First-principles data

According to PBEsol on HSE06 geometries, a C–Si defect pair (C(O)–Si(Zr)) in baddeleyite (ZrO2) (charge -1, spin 1/2, on the O site with 4 Zr at a mean 2.21 Å, about C1 symmetry, nucleus: Zr with 6 O at 2.04 to 2.30 Å and 1 C at 2.38 Å, 2.38 Å from the atom with the most spin) (remark: this charge is never the stable one) has a quadrupolar coupling constant of ⁹¹Zr of -29.0 MHz and a net unpaired spin inside the atomic Voronoi polyhedron of 0.056 electrons.